- CsCu2RhCl6 (R-3), at 6 GPa: r2SCAN lowest Γ-point phonon frequency excluding acoustic modes (imaginary reported as negative) 31.43 cm^-1
- tetragonal Cr2In (I4/mmm): GAM lowest Γ-point phonon frequency excluding acoustic modes (imaginary reported as negative) 187.1 cm^-1
- LiCu2SbS4 (I-42m): HSE12 lowest Γ-point phonon frequency excluding acoustic modes (imaginary reported as negative) 77.48 cm^-1
- tetragonal Hf2CuIn (P4/mmm): HISS lowest Γ-point phonon frequency excluding acoustic modes (imaginary reported as negative) 81.07 cm^-1
- cubic MgHf3N (Pm-3m): N12 lowest Γ-point phonon frequency excluding acoustic modes (imaginary reported as negative) 147.8 cm^-1
- tetragonal BaCoPtP2 (I-4m2): HSE06 lowest Γ-point phonon frequency excluding acoustic modes (imaginary reported as negative) 82.86 cm^-1
- monoclinic MgCu2SnSSe3 (Cm): PET-OMat-S (machine-learned potential) lowest Γ-point phonon frequency excluding acoustic modes (imaginary reported as negative) 54.76 cm^-1
- trigonal ordered ZnSe0.5Te0.5 (P3m1): LDA lowest Γ-point phonon frequency excluding acoustic modes (imaginary reported as negative) 45.10 cm^-1
- LiRuF6 (P312), +2.4% biaxial strain in the (0001) plane, other dimensions held: PBEsol lowest Γ-point phonon frequency excluding acoustic modes (imaginary reported as negative) 109.5 cm^-1
- monoclinic AlB2N3 (Cm), -1% strain applied along the [100] axis: rev-vdW-DF2 lowest Γ-point phonon frequency excluding acoustic modes (imaginary reported as negative) 151.3 cm^-1, mean κ_lat (T = 300 K) 174.6 W/m·K, average κL at 300 K (isotopically pure) 182.5 W/m·K
- Nb2S (P4/nmm), +3% uniaxial strain along [110], other dimensions held: rVV10 lowest Γ-point phonon frequency excluding acoustic modes (imaginary reported as negative) 56.13 cm^-1
- monoclinic KHClI (Pm): r2SCAN lowest Γ-point phonon frequency excluding acoustic modes (imaginary reported as negative) 48.95 cm^-1, average ε∞ 2.401, direction-averaged n(0) 1.550
- tetragonal Cd2GeS4 (I-4): r2SCAN lowest Γ-point phonon frequency excluding acoustic modes (imaginary reported as negative) 63.97 cm^-1
- tetragonal Cr2RhAu5 (I4/mmm): PET-OMat-S (machine-learned potential) lowest Γ-point phonon frequency excluding acoustic modes (imaginary reported as negative) 53.07 cm^-1
- orthorhombic Ti5Pd (Cmmm), +3% strain applied along the [100] axis: MEAM (force field) lowest Γ-point phonon frequency excluding acoustic modes (imaginary reported as negative) 66.37 cm^-1
- tetragonal Nb7Au (P4/mmm), P = 16 GPa: PBEsol lowest Γ-point phonon frequency excluding acoustic modes (imaginary reported as negative) 105.4 cm^-1